Computed values

HSE06 predicts that a Hf–S defect pair (Hf(Si)–S(O)) in alpha-quartz SiO2 in P3_221 (charge -1, spin 1/2, about C1 symmetry, nucleus: O with 1 Si at 1.59 Å and 1 Hf at 1.94 Å, 1.94 Å from the atom with the most spin) (remark: this charge is never the stable one) has an isotropic ¹⁷O hyperfine coupling a of -9.80 MHz, an axial ¹⁷O hyperfine coupling b (A∥ = a + 2b) of -1.37 MHz, a quadrupole coupling eQVzz/h of ¹⁷O of -2.90 MHz, a field-gradient asymmetry η of 0.19, a net spin on the atom (in its Voronoi cell) of 0.015 electrons and a net s spin on the atom (in its PAW sphere) of 0.001 electrons. PBEsol on HSE06 geometries predicts that a Re-on-Ti substitution (Re(Ti)) in antiferrodistortive TiSrO3 (charge +1, spin 1, about C1 symmetry, nucleus: O with 1 Re at 1.91 Å, 1 Ti at 2.07 Å and 2 Sr at 2.71 to 2.72 Å, 1.91 Å from the atom with the most spin, mean of 2 alike) (remark: some of the distortion may be the host's own) has an isotropic ¹⁷O hyperfine coupling a of 0.23 MHz, an axial ¹⁷O hyperfine coupling b (A∥ = a + 2b) of -5.67 MHz and a net spin on the atom (in its Voronoi cell) of 0.075 electrons. PBEsol on HSE06 geometries predicts that a Nb–Y defect pair (Nb(Hf)–Y(Hf)) in m-HfO2 (charge -1, spin 1/2, about C1 symmetry, nucleus: O with 1 Nb at 2.02 Å and 2 Hf at 2.07 to 2.12 Å, 2.02 Å from the atom with the most spin) has an isotropic ¹⁷O hyperfine coupling a of 3.97 MHz, an axial ¹⁷O hyperfine coupling b (A∥ = a + 2b) of -3.51 MHz and a net spin on the atom (in its Voronoi cell) of 0.034 electrons. r2SCAN on HSE06 geometries predicts that Y on Al's site next to interstitial O in α-Al2O3 in R-3c (charge +2, spin 1, about C1 symmetry, nucleus: O with 1 O at 1.38 Å, 1 Al at 1.81 Å and 1 Y at 2.37 Å, part of the defect, 3.97 Å from the atom with the most spin) (remark: in a test radical the isotropic part was over 25% off the all-electron value) has an isotropic ¹⁷O hyperfine coupling a of -61.8 MHz and an axial ¹⁷O hyperfine coupling b (A∥ = a + 2b) of -25.9 MHz.